Calculated properties

With r2SCAN+D3(BJ)-ATM, we obtain for Ru1 Zn1 Zr2 (space group #123) an average volume per atom of 17.7 Å³ per atom.
With PET-MAD-S 1.6 (machine-learned potential), we obtain for La1 O6 Y3 (space group #8) an average volume per atom of 14.4 Å³ per atom.
With r²SCAN, we obtain for Pb2CdSSe2 (space group I4mm) an average volume per atom of 26.6 Å³ per atom.
Calculations on Sn3Si3N8 (space group Pm) with PBEsol+D3(BJ) yield an average volume per atom of 13.1 Å³ per atom.
Calculations on Al1 As1 In2 P1 Sb1 (space group #6) with GGA-PBEsol yield an average volume per atom of 27.2 Å³ per atom.
Calculations on Bi1 In2 O8 Sb1 (space group #71) with SevenNet-0 (machine-learned potential) yield an average volume per atom of 13.5 Å³ per atom.
Calculations on Mo10 Nb1 Ta2 Ti3 (space group #38) with HSE yield an average volume per atom of 15.8 Å³ per atom.
With r²SCAN, we obtain for Hf2CSi (space group P63/mmc) an average volume per atom of 15.5 Å³ per atom.
With r2SCAN+D3(BJ)-ATM, we obtain for Ge1 In1 La2 (space group #38) an average volume per atom of 29.6 Å³ per atom.
With PET-OMAD-S (machine-learned potential), we obtain for Ag1 Al6 (space group #12) an average volume per atom of 16.2 Å³ per atom.
Calculations on H6 Hf1 K2 (space group #189) with LDA yield an average volume per atom of 11.7 Å³ per atom.
Calculations on Os3 Ru1 Se4 Te4 (space group #12) with r²SCAN yield an average volume per atom of 21.1 Å³ per atom.
With GGA-PBEsol, we obtain for Co1 La1 Zn1 (space group #189) an average volume per atom of 18.3 Å³ per atom.
Calculations on Au1 Co1 Fe2 N1 (space group #123) with PET-OMat-S (machine-learned potential) yield an average volume per atom of 11.5 Å³ per atom.
With N12, we obtain for Hf2WAl3 (space group R-3m) an average volume per atom of 17.2 Å³ per atom.
Calculations on Br1 Cu1 I2 (space group #11) with PET-MAD-S 1.6 (machine-learned potential) yield an average volume per atom of 32.1 Å³ per atom.